DFT results

amorphous SiO2 with 4.1 OH/nm², reaction O-[C3H9Si]* + Ta(NMe2)5 → O-Ta(NMe2)4* + [C3H9Si]NMe2 (Ta(NMe2)5 = pentakis(dimethylamido)tantalum) at a full inhibitor layer of (dimethylamino)trimethylsilane (bound by SiMe3(NMe2) + H* → SiC3H9* + C2H7N; 2.8 per nm²), less one molecule per cell,, 1.45 nm² cell, gas at 10 Pa by transition-state theory on HSE06-D3(BJ)//r2SCAN+rVV10 (remark: not checked against measurements; a higher saddle may lie on the way; one patch of a glass that a learned potential made; the slab has a lower form; with estimated vibrations) -> lg(k/s⁻¹) for the reaction starting from the adsorbed state, 250 °C -19.6